Q: What does r2SCAN give for an O atom (bonded to 2 In and 1 Ga; 3.93 Å from the defect) at interstitial H (charge -1; as a hydroxyl; nearest metals Ga at 2.4 Å, In at 2.6 Å, Ga at 2.7 Å, Zn at 2.8 Å and In at 3.3 Å) in amorphous InGaZnO4 (remark: such values missed their lab check; a learned potential made the glass; it may ionize in a larger cell; metals trap two of the electrons, and in HSE06 such forms are almost never as stable as charge +1)?
A: The ¹⁷O quadrupolar coupling constant C_Q is 4.45 MHz and the electric field gradient asymmetry parameter is 0.68.